Computed values

Task: estimate the rev-vdW-DF2 result for In2KBr3 in Immm.
Answer: calculated Eg 2.07 eV

Q: What does MACE-MPA-0 (machine-learned potential) give for NaIn2I3 in Immm (-4.5% biaxial strain in the (010) plane)?
A: The strain energy Es is 24.10 meV atom⁻¹ and the average of the two in-plane principal stresses (tension taken as positive) is -2.362 GPa.

Q: What does HSEsol give for Zn3Sc in Pm-3m?
A: The DOS within ~0.2 eV of EF is 0.671 states/eV per atom and the average vF is 5.748 10⁵ m/s.

Task: estimate the HISS result for Ag6TeSe6 in R-3m.
Answer: mean atomic volume 24.1 Å³/atom

Q: What does hybrid DFT (HSE06) give for AlAu4Sc in F-43m?
A: The calculated Eg is 0.00 eV.

Task: estimate the r²SCAN+rVV10 result for Sn3Rh2IrMn3Ti3 in Imm2 (remark: doubtful: the gap is so narrow that the bands may be inverted).
Answer: conduction-band effective mass 1.89 m_e

Task: estimate the PET-MAD-S 1.6 (machine-learned potential) result for Sc2S2Se in Immm.
Answer: bulk modulus K 56 GPa

Q: What does DFT (PBEsol) give for Ga3InSb2As2 in P3m1?
A: The DOS within ~0.2 eV of EF is 0.035 states/eV per atom, the G_Hill is 30.61 GPa, the Young's modulus (Voigt–Reuss–Hill average) is 77.61 GPa, the single-crystal elastic constant C11 is 98.93 GPa, the single-crystal elastic constant C12 is 38.71 GPa and the single-crystal elastic constant C13 is 26.53 GPa.

Q: What does DFT (r2SCAN) give for Ta2VN3 in P-62c (remark: doubtful: two programs disagree under PBEsol)?
A: The calculated density is 11.78 g/cm3.

Q: What does PET-OMAD-S (machine-learned potential) give for PbZn2SrTeSe3 in Pm?
A: The formation enthalpy is -0.81 eV/atom.

Q: What does hybrid DFT (HSE06) give for TaCa2NO3 in Cmcm?
A: The lowest zone-center optical phonon frequency (negative if imaginary) is -160.0 1/cm.

Q: What does DFT (r2SCAN) give for ordered Ta0.5Nb0.5Co3 in Fm-3m?
A: The electrical resistivity at 300 K is 9.9 micro-ohm cm.

Q: What does DFT (PBEsol) give for CsPdO6Br in P312?
A: The lowest zone-center optical phonon frequency (negative if imaginary) is 53.46 1/cm, the average ε∞ is 5.070 and the n∞ (orientational average) is 2.252.

Task: estimate the DFT (r2SCAN) result for Zn5MgS4Te2 in Cm.
Answer: mean atomic volume 22.9 Å³/atom

Task: estimate the AM05 result for AuLiPd6Pt4 in I4/mmm.
Answer: DOS within ~0.4 eV of EF 1.288 states/eV per atom

Q: What does DD-r²SCANH give for Na2AgRbSeS in Imm2 (lattice fixed to that of RbKNa2SeS)?
A: The calculated Eg is 2.11 eV.

Task: estimate the DFT (PBEsol) result for PdNbTi2 in Cmmm (remark: doubtful: it relaxed to a cell whose proportions differ from the given one's by over 8%).
Answer: mean atomic volume 15.9 Å³/atom

Q: What does PET-MAD-S 1.6 (machine-learned potential) give for Pt3CaP in P4mm?
A: The single-crystal elastic constant C44 is 59.25 GPa, the VRH Poisson's ratio is 0.318, the longitudinal wave speed cL in a polycrystal is 4.266 km/s, the transverse sound velocity vt of the polycrystalline aggregate is 2.204 km/s and the Debye characteristic temperature from elastic data is 282.8 K.

Q: What does SCAN+rVV10 give for In2ZnLa3 in P4/mmm?
A: The mean atomic volume is 28.9 Å³/atom.

Task: estimate the PET-OMat-S+D3(BJ) (machine-learned potential) result for AuAlSeS in Pma2.
Answer: formation enthalpy -0.62 eV/atom

Q: What does PET-OMat-S (machine-learned potential) give for ordered Si0.875Ge0.125 in I-42m?
A: The mean atomic volume is 20.8 Å³/atom.

Q: What does PET-OMAD-S (machine-learned potential) give for V6PtSi in Pm-3 (remark: without LO-TO splitting)?
A: The highest phonon wavenumber at q = 0 (without LO–TO splitting) is 337 1/cm.

Task: estimate the r²SCAN-L result for SnSc2 in P6_3/mmc.
Answer: formation enthalpy -0.54 eV/atom

Q: What does TPSSh give for wolframite-type InVO4 in P2/c?
A: The calculated Eg is 2.58 eV.